Task: estimate the r2SCAN meta-GGA result for Pd at the Al position (Pd(Al)) in YAG (Al5O12Y3) (on the 16a site with 6 O neighbours at a mean 1.92 Å) (remark: the spin is unsure).
Answer: μ_Pd in the PAW sphere at defect charge state q = -1 1.38 Bohr magnetons and μ_Pd in the PAW sphere at defect charge state q = -2 0.80 Bohr magnetons

Q: What does r2SCAN meta-GGA give for Pd at the C position (Pd(C)) in CN4Si2 in Aea2, orthorhombic (remark: the spin is unsure; this charge state isn't settled)?
A: The μ_Pd in the PAW sphere at defect charge state q = +1 is 0.48 Bohr magnetons, the μ_Pd in the PAW sphere at defect charge state q = -1 is 0.39 Bohr magnetons, the μ_Pd in the PAW sphere at defect charge state q = -2 is 0.88 Bohr magnetons and the μ_Pd in the PAW sphere at defect charge state q = -3 is 0.64 Bohr magnetons.